Computed values

## tetragonal La2NiO4 in I4/mmm, no. 139
r2SCAN+U results
energy of formation: -3.03 eV per atom

## wurtzite MnO in P63mc
PBE+U results
calculated band gap: 1.04 eV
experimental value: MnO (Fm-3m): band gap = 3.6 eV (298 K)